Computed values

CdI2-type vanadium(II) bromide (P-3m1), sheet, 1 ML | HISS (remark: not the ground state) | largest single-site spin moment (m_max): 2.757 μ_B
Rb2CdSbH (P21/m), (010) surface, 7.1 Å film | GGA-PBEsol | calculated energy gap: 1.03 eV
Br4ITl5 (100) (C2/m), d_slab = 20.3 Å | AM05 | calculated Eg (direct): 2.349 eV
B3V (C2/m), Al(B) center (4-fold site), 1 of 18 replaced | r2SCAN+D3(BJ)-ATM | near-Fermi-level density of states (DOS, window half-width ≈ 0.4 eV): 0.203 states/eV per atom